DFT results

Compound & Symmetry & System & Method & Remark & Result & expt. \\
\hline
RhSn$_{2}$ & I4/mcm & - & r2SCAN & - & unit-cell edge length a 6.435 angstrom; unit-cell edge length c 5.709 angstrom & a = 6.4, c = 5.64 Å (C16, above 500 C form) \\
CsRbTlBi & Imm2 & (010) surface, 12.5 Å film & r2SCAN & - & electron affinity χ 1.59 eV & - \\
In$_{4}$GaAl$_{3}$N$_{8}$ & Cm & neutral point defect $\mathrm{V_{Al}}$ (site 2 of 3), 32-atom cell, from the pure elements & HSE06 & doubtful: it includes the strain energy of another functional's geometry & formation enthalpy 8.95 eV & - \\
Ga6Al2N5As3 & P1 & neutral Ga-on-As antisite (site 2 of 3), 32-atom cell, from the pure elements & r²SCAN+SOC & doubtful: it includes the strain energy of another functional's geometry & formation enthalpy 1.54 eV & - \\
La$_{3}$Zn$_{2}$ & I4/mmm & (101) surface, 3.7 Å film & r2SCAN & - & surface energy σ 0.92 J m-2 & - \\
Mg$_{2}$HfZn$_{3}$ & P4/mmm & (101) surface, 12.0 Å film & r2SCAN & - & mean nearest-neighbour distance 2.797 angstrom; separation of the film's two opposite outermost atomic planes 11.34 angstrom; shortest interatomic contact 2.754 angstrom & - \\
RbK2ReO4 & I-4 & - & LDA & - & formation energy from the elements -1.89 eV atom⁻¹ & - \\
Ba$_{2}$Ti$_{2}$Fe$_{2}$As$_{4}$O & Fmmm & - & PBEsol & - & density of states within about 0.4 eV of the Fermi energy 0.664 states/eV per atom & - \\
Ca$_{2}$CdAsBi & Cmc2$_{1}$ & (110) surface, 8.6 Å film & r²SCAN+D3(BJ)-ATM & - & surface energy σ 0.91 J m-2 & - \\
BaFeSi$_{3}$ & I4mm & neutral point defect $\mathrm{V_{Fe}}$, 25-atom cell, from the pure elements & vdW-DF2 & doubtful: it includes the strain energy of another functional's geometry & formation enthalpy -0.17 eV & - \\
BaSr2RuO5 & Imm2 & - & r2SCAN & - & magnetization M 0.09 Bohr magnetons per atom & - \\
L21 TiPd$_{2}$Al & - & point defect $\mathrm{Mo_{Ti}}$, 1 in 8 & r²SCAN+D3(BJ)-ATM+SOC & - & substitution energy 2.41 eV & - \\
BaAu8Zn4 & C2/m & Ag substituting for Au (14-fold site), 1 in 16 & r2SCAN & - & density of states within about 0.4 eV of the Fermi energy 0.286 states/eV per atom & - \\
W$_{4}$Mo$_{4}$Cr & Fmmm & - & vdW-DF2 & - & density of states within about 0.2 eV of the Fermi energy 0.630 states/eV per atom & - \\
Zr$_{3}$C & - & thin film exposing the (11$\bar{2}$0) face, about 8 Å thick, with Ti for the outermost Zr & HSE06 & - & vacuum work function 3.35 eV & - \\
SrSO2 & Aea2 & - & MS1 & doubtful: the cell and its end members may not have kept one structure & mixing enthalpy with respect to Aea2 SrS$_{3}$ and Aea2 SrO$_{3}$ -550.5 meV atom⁻¹ & - \\
CuAg3Hg2Si2Se4Te4 & C2 & - & r2SCAN & - & E$_{onset}$ (α = 10 μm⁻¹) 1.634 eV; 589 nm reflectivity 33.63 %; refractive index at 589 nm 3.314; extinction coefficient κ (λ = 589 nm) 1.166; refractive index at 193 nm 1.806; extinction coefficient κ (λ = 193 nm) 1.806 & - \\
Ca$_{2}$Mg$_{3}$Ga & R$\bar{3}$m & - & PBEsol & - & density of states within about 0.4 eV of the Fermi energy 0.630 states/eV per atom; G$_{VRH}$ 22.60 GPa; Young's modulus (Voigt–Reuss–Hill average) 55.85 GPa; elastic tensor component C$_{11}$ 65.29 GPa; elastic tensor component C$_{12}$ 20.64 GPa; elastic tensor component C$_{13}$ 18.11 GPa & - \\
CrRh3 & Pm-3m & Ga substituting for Rh, 1 in 24 & PBEsol & - & unit-cell edge length a 3.743 angstrom; mean dopant–neighbour distance over the 12 closest atoms 2.669 angstrom; change in average atomic volume 0.313 % & - \\
RhNi$_{3}$Si$_{2}$ & Pmc2$_{1}$ & (110) surface, 9.6 Å film & HSE06 & - & calculated electronic band gap 0.00 eV & - \\
BaAu$_{3}$Si & I4mm & (100) surface, 9.3 Å film & HSEsol+SOC & doubtful: it includes the strain energy of another functional's geometry & surface energy σ 0.84 J m-2 & - \\
Ti$_{4}$CO$_{5}$ & C2/m & (100) surface, 18.3 Å film & HSE06 & - & vacuum work function 3.09 eV & - \\
Al$_{3}$B$_{2}$P$_{4}$As & Cm & - & TM & - & calculated largest spacing between adjacent energy levels near the Fermi level 0.674 eV; calculated energy gap between occupied and unoccupied states 0.674 eV & - \\
Cd$_{4}$Hg$_{2}$Se$_{5}$Te & Cm & neutral point defect $\mathrm{V_{Se}}$ (site 3 of 5), 36-atom cell, from the pure elements & HSE06 & doubtful: it includes the strain energy of another functional's geometry & formation enthalpy 2.23 eV & - \\
Y5PtZn4 & P4/mmm & (101) surface, 10.4 Å film & PET-OMAD-S (machine-learned potential) & - & surface energy σ 1.23 J m-2 & - \\
MnCoGa$_{2}$ & I4/mmm & neutral point defect $\mathrm{Mn_{Ga}}$, 32-atom cell & PBEsol & - & density of states within about 0.4 eV of the Fermi energy 0.735 states/eV per atom; spin polarization near the Fermi level 2.23 %; net spin magnetic moment per cell 3.709 μB; largest on-site spin moment 2.722 μB & - \\
CrPdP & P-62m & (10-10) surface, 16.4 Å film & r2SCAN & - & vacuum work function 4.36 eV & - \\
Ba$_{2}$CaGa$_{2}$P$_{4}$ & C2/m & - & TPSS & doubtful: it includes the strain energy of another functional's geometry & formation energy from the elements -0.95 eV atom⁻¹ & - \\
Ti2AlC & R3m & (11-20) surface, 4.5 Å film & HSE06 & - & calculated electronic band gap 0.00 eV & bulk Ti2AlC (MAX phase): band gap 0 eV (metallic, no gap) \\
Zr3ZnN & Cmcm & - & r2SCAN & - & density of states within about 0.2 eV of the Fermi energy 0.649 states/eV per atom & - \\
Ga$_{4}$As$_{3}$N & Pm$\bar{3}$m & - & PBEsol & - & density of states within about 0.4 eV of the Fermi energy 0.494 states/eV per atom; mixing enthalpy with respect to Fm$\bar{3}$m GaN and Fm$\bar{3}$m GaAs 344.4 meV atom⁻¹ & - \\
In$_{2}$Ga$_{2}$S$_{3}$Se$_{3}$ & Cm & neutral point defect $\mathrm{V_{In}}$ (5-fold site), 30-atom cell & rVV10 & - & calculated largest spacing between adjacent energy levels near the Fermi level 0.268 eV; calculated energy gap between occupied and unoccupied states 0.000 eV & - \\